compound  functional  remark  result
rhombohedral MoS2(0001)/tetragonal BiOCl(001) interface  r2SCAN+rVV10  -  work of separation 0.260 J/m²; shortest distance across 3.42 Å; interface dipole 0.0658 eV
tetragonal MnAl(101)/monoclinic Al2O3(100) interface, fit 2  r2SCAN+rVV10  this method failed a lab check: work of separation  work of separation 0.546 J/m²
P63/mmc AuSn(0001) on Fm-3m PtIn2(111)  r2SCAN+rVV10  -  work of separation 1.98 J/m²; shortest distance across 2.73 Å; contact potential 0.0255 eV
hexagonal VB2(10-12)/zinc-blende AlSb(110) interface  r2SCAN+rVV10  this method failed a lab check: work of separation  work of separation 2.25 J/m²